First-principles data

Formula & System & Theory & Remark & Core-level C 1s binding-energy shift (relative to C bonded to 2 H, C and In in gaseous InEt3) [eV] \\
\hline
(101) face of alpha-cristobalite SiO$_{2}$ carrying 4.9 hydroxyls per square nanometre as single silanols & C atom (in C4H10InO3; bonded to 2 H, C and In) of the adsorbed product of the step O-InEt2* + O3 → O-InEt(OOOEt)* (earlier: InEt3 binds at O-H and loses Et as C2H6), coverage 0.61 per nm² & PBEsol ΔSCF on r2SCAN+rVV10 geometries & not checked against measurements; the product may have lower forms & 0.66 \\